Within PET-OMAD-S (machine-learned potential), δ1-MoN (remark: doubtful: it includes the strain energy of another functional's geometry) is found to have a total energy with respect to the P63mc structure of 96.79 meV/atom. Within revPBE+D3(BJ), a sheet of SbInSe2Te (+2% biaxial strain in its plane) (remark: doubtful) is found to have an ionisation energy of 5.2 eV.